## Si4O5N2 (amorphous), reaction Si-N + H2 → Si-H + H-N of one molecule with one Si-N bond, one representative scissile bond of 1.74 Å making angles of 115° and 126° at N, first shells: 2 O and 2 N around the attacked Si, 3 Si around the leaving N
r2SCAN+rVV10 results
remark: a learned potential made the glass
zero-point contribution to the precursor-state energy (referenced to the gas-phase molecule and pristine glass): 0.11 eV
ΔZPE of reaction (vs. free molecule + bare glass): 0.28 eV

## hafnon (HfSiO4), complex of an oxygen monovacancy and a phosphorus-for-silicon substitution (V(O)–P(Si)), charge +1, atom: O with 1 P at 1.60 Å and 2 Hf at 2.27 Å, 1.6 Å from the defect
HSE06 ΔSCF on r2SCAN geometries results
remark: such values missed their lab check
ΔEB(O 1s) relative to the perfect crystal: 0.62 eV

## a Si vacancy near the interface of pseudomorphic Si0.5Ge0.5 on Si(001), 7.5 Å into the Si from interface 1, at a site bonded to 4 Si
DFT (r2SCAN) results
remark: one site in one model; the same calculation in HSE06 missed its lab check
trap energy ET − EV for the 0/-1 transition, with respect to the Si0.5Ge0.5 valence band: 0.05 eV
trap energy ET − EV for the -1/-2 transition, with respect to the Si0.5Ge0.5 valence band: 0.17 eV

## B substituting for Si at the Σ9 (221)[1-10] symmetric tilt grain boundary in diamond-cubic Si, charge -1, one solute atom per 1.33 nm²
DFT (r2SCAN) results
remark: not checked against measurements; no finite-size charge correction
E_seg at the most favorable segregation site, relative to a substitutional site in bulk Si (negative if bound): -0.18 eV

## amorphous In-Ga-Zn oxide (In:Ga:Zn = 2:1:3), O atom (bonded to 2 In, 1 Ga and 1 Zn; 2.83 Å from the defect) at interstitial H (charge +1; as a hydroxyl; nearest metals Ga at 2.5 Å, In at 2.5 Å, Ga at 2.8 Å, Zn at 2.9 Å and In at 2.9 Å)
HSE06 on r2SCAN geometries results
remark: such values missed their lab check; a learned potential made the glass; the sign means little, as η is near 1
oxygen-17 quadrupolar coupling C_Q: 2.94 MHz

## In-Zn-O in the amorphous phase (In:Zn at. ratio 2:1), In atom (with a share of the trapped electrons; neighbours O at 2.10, 2.12, 2.15 and 2.16 Å; nearest metal In at 2.80 Å; 2.28 Å from the defect) at an O vacancy (charge 0; the missing O was bonded to 3 In; nearest metals In at 1.7 Å, In at 2.3 Å, In at 2.5 Å, In at 3.0 Å and In at 3.2 Å)
DFT (r2SCAN) results
remark: such values missed their lab check, which had only other elements; a learned potential made the glass; the structure isn't a minimum in HSE06; the sign means little, as η is near 1
¹¹⁵In quadrupolar coupling constant C_Q: 98 MHz
quadrupole asymmetry parameter η: 1

## gas-phase reaction ZrCp(OH)3 → ZrCp(OH)2 + OH
a collision-limit estimate on ωB97M(2)//PBE0-D3(BJ) results
remark: not checked against measurements
upper-limit estimate of log10(k∞ / s⁻¹) at T = 200 °C: -36.5
upper-limit estimate of log10(k∞ / s⁻¹) at T = 300 °C: -27.2
upper-limit estimate of log10(k∞ / s⁻¹) at T = 400 °C: -20.6

## In-Ga-O in the amorphous phase (In:Ga at. ratio 1:2), In atom (bonded to 6 O at 2.08 to 2.33 Å), quenched structure 3, no defects
HSE06 on r2SCAN geometries results
remark: such values missed their lab check, which had only other elements; a learned potential made the glass; the sign means little, as η is near 1
¹¹⁵In quadrupolar coupling constant C_Q: 258 MHz